Computed values

Task: estimate the rev-vdW-DF2 result for the reaction SiCH3* → CH3* + Si* on Co/Si-terminated CoSi(100) precovered with 6.8 N per nm² (1.17 nm² cell) (remark: the layer has a lower arrangement that the search missed; the surface itself rearranges; counts from the reactant's rearranged layer; may include a further rebuilding of the surface).
Answer: TS C···Si distance (bond cleavage) 2.23 angstrom, TS imaginary mode frequency with a frozen slab (absolute value) 279 cm^-1, net adsorbate charge at the transition state from Bader analysis 0.07 e and zero-point vibrational energy correction to the forward reaction barrier -0.05 eV

Q: What does DFT-r2SCAN give for Ni incorporated on the Hf sublattice (Ni_Hf) in baddeleyite-type hafnium dioxide (-2 charge state with 2 unpaired e⁻)?
A: The on-site force constant of Ni along the softest direction is 8.0 eV/Å², the on-site force constant of Ni along the intermediate principal axis is 8.1 eV/Å² and the on-site spring constant k_max of nickel in the direction of greatest stiffness is 13.5 eV/Å².

Task: estimate the PBEsol on r²SCAN+rVV10 geometries result for a free-standing (010) slab of polar orthorhombic (Pca21) ZrO₂ with 6 cation layers (27 Å² surface cell with 1 × (3 O removed, 2 N substituted in) on each side, polar along [001]) (remark: not checked against measurements; the bare film is only metastable).
Answer: reaction energy per 3 O replaced by 2 N in the bare film, consuming NH₃ and releasing H₂O (negative if favorable) 4.388 eV

Q: What does optB88-vdW//rev-vdW-DF2 give for the reaction NiCp(NO)* → Ni(Cp)* + NO* on Si-terminated NiSi2(111) precovered with 2.6 N(CH3)2 per nm² (A = 1.15 nm²) (remark: the same calculation in rev-vdW-DF2 missed its lab check on clean surfaces' barriers)?
A: The Ea from the adsorbed reactant is 0.41 eV and the TS energy vs. gas-phase reactant is -1.07 eV.

Q: What does ωB97M-V/SMD//B3LYP-D4 give for the Si(NHSiH₃)(NH₂)₂-NH₂ + NH₄⁺/HF₂⁻ reaction in water (Si–N cleavage, silicon nitride cluster model) (1 M pre-complexed etchant, +3 explicit H2O, associative route) (remark: this method missed its lab check)?
A: The Gibbs free energy of association of the separated reactants into the reactant complex at 25 °C is 6.2 kJ/mol, the activation free energy from the separated reactants to the first transition state (Si–F bond formation) at 25 °C is 19.2 kJ/mol, the free energy of the adduct intermediate relative to the isolated reactants at 25 °C is -34.7 kJ/mol, the ΔG_TS2 relative to the free reactants (Si-N breaking, T = 25 °C) is -9.5 kJ/mol and the G(product complex) − G(separated reactants) at 25 °C is -62.6 kJ/mol.

Task: estimate the r²SCAN+rVV10 result for an isolated iron adatom on Ru(0001) at full hydrogen coverage of the fcc hollows.
Answer: nearest-neighbour distance to H at the saddle point for the most facile hop 1.77 angstrom, transition-state height above the clean surface's topmost atom, for the lowest-barrier hop 0.92 angstrom, atoms-in-molecules (AIM) charge at the saddle point of the minimum-barrier hop 0.64 e and magnitude of the adatom's Hirshfeld magnetic moment (spin only) at the easiest hop's transition state 3.42 Bohr magnetons

Task: estimate the DFT-r2SCAN result for an O atom (bonded to 1 In and 2 Ga; 2.98 Å from the defect) at an O vacancy (charge 0; the missing O was bonded to 2 In and 1 Ga; nearest metals In at 1.6 Å, Ga at 1.8 Å, In at 2.7 Å, Ga at 3.0 Å and Ga at 3.3 Å) in a-In-Ga-O (cation ratio In:Ga = 1:2) (remark: such values missed their lab check; a learned potential made the glass).
Answer: NQCC C_Q for ¹⁷O 5.47 MHz and electric field gradient asymmetry parameter 0.28

Q: What does one-shot HSE06 on r²SCAN+rVV10 orbitals and geometries give for a free-standing (1̄11) slab of monoclinic (P21/c) ZrO₂ with 6 cation layers (adsorbate-free, 2 Dy substituted for Zr and 1 O removed per 44 Å² cell, Dy at the film center) (remark: not checked against measurements)?
A: The dopant solution energy per Dy atom, bixbyite Dy₂O₃ consumed and monoclinic ZrO₂ released is 0.670 eV per Dy.

Task: estimate the DFT-r2SCAN result for a free-standing 0.49 nm diameter [010] nanowire of Cu3Al (space group Pmmn) (with the a axis shorter than b, 8 atoms per repeat, as Al2Cu6) (remark: magnetic here, unlike the bulk, perhaps spuriously; another spin state competes).
Answer: largest atomic moment, m_max 0.02 Bohr magnetons, min. on-site moment μ_min (negative if antiparallel to μ_max) 0.01 Bohr magnetons and Σμ_i over all atoms in the 8-atom cell 0.14 Bohr magnetons

Task: estimate the rev-vdW-DF2 result for an ordered monolayer of the thiol C6HF5S (R-SH → RS* + ½ H2, R = pentafluorophenyl) on unmodified tantalum (110) (2-molecule cell, 3.26 molecules/nm²) (remark: not checked against measurements).
Answer: Φ_bare 5.01 eV

Q: What does r²SCAN+rVV10 with HSE06 band edges give for Ca incorporated on the Ge sublattice (Ca_Ge) in cristobalite-like germanium diselenide (space group No. 122) (remark: a further charge may be stable)?
A: The most positive thermodynamically stable charge state is 0.00 e and the lowest stable net charge is -2 e.

Task: estimate the result of a mean-field microkinetic model on RPBE//rev-vdW-DF2 (worse than guessing on published processes) for thermal ALD of TiSi2 on Si/Ti-terminated C54-TiSi2(131) (axes a < b < c) from TiCl4, then SiHCl3, then H2 (doses: 10 Pa for 2 s then 100 Pa for 10 s then 100 Pa for 10 s, with 5 s purges) (remark: this model missed its lab check; some by-products' volatility is assumed; no growth of TiSi2; that may be false, as this functional puts deposition too far uphill).
Answer: net growth per cycle (GPC) of Si at 100 °C 0.012 atoms/nm², net growth per cycle (GPC) of Ti at 100 °C 0.00 atoms/nm², net growth per cycle (GPC) of Si at 200 °C 0.00 atoms/nm², net growth per cycle (GPC) of Ti at 200 °C 0.00 atoms/nm², net growth per cycle (GPC) of Si at 300 °C -0.055 atoms/nm² and net growth per cycle (GPC) of Ti at 300 °C -0.028 atoms/nm²

Q: What does HSE06 on r²SCAN geometries give for a Zn atom (bonded to 4 O at 1.95 to 1.98 Å) in a-In-Zn-O (cation ratio In:Zn = 1:5) (defect-free, melt-quenched sample 6) (remark: such values missed their lab check; a learned potential made the glass)?
A: The ⁶⁷Zn quadrupole coupling constant (C_Q) is 8.3 MHz.

Task: estimate the r²SCAN+rVV10//rev-vdW-DF2 result for the reaction Si2H6* → 2 SiH3* on Si-terminated tetragonal MoSi2(112) precovered with 2.4 (CH3)3CN per nm² (A = 1.65 nm²) (remark: the same calculation in rev-vdW-DF2 missed its lab check on clean surfaces' barriers; the clean surface's cell may differ in width).
Answer: transition-state destabilization relative to the clean surface, both energies referenced to the gas (positive = less stable) 0.77 eV

Q: What does TASK on r²SCAN geometries give for In₂O₃ in the Ia-3 structure with 1.56% substitution of In by Mo (4.8×10²⁰ cm⁻³) (r2SCAN cell dimensions of the dopant-free crystal, periodic neutral dopants on 6-coordinate sites with O ligands, local point group -3, spin-orbit effects excluded) (remark: the same calculation in HSE06 missed its lab check; another form is close in energy, and other methods may prefer it; dopant states pin the Fermi level, so the carrier count is an estimate)?
A: The Burstein–Moss shift ΔEBM (undoped host, rigid bands, same electron concentration) is 0.174 eV, the optical effective mass of the undoped host in the rigid-band approximation at the same electron concentration is 0.267 m0 and the ħω_p (unscreened, undoped host in the RBA, equal electron density) is 0.471 eV.

Task: estimate the DFT-PBEsol result for the band of the Ga-O stretch of OH bonded to Ga (mixed with the Al-C stretch of CH3 bonded to Al; the higher in wavenumber of 2 such; 2 modes per cell) at the reacting site after the step O-H* + O-AlMe2* → (O)2AlMe* + CH4 (earlier: AlMe3 monomer binds at O-H and loses Me as CH4) on amorphous InGaZnO4 with 6.9 OH per nm² (1.2 nm² cell) (remark: such values missed their lab check in r2SCAN+rVV10; one small patch, and a learned potential made the glass; another conformer than in r2SCAN+rVV10; the product may have lower forms).
Answer: harmonic freq. (intensity-weighted avg.) 677 cm^-1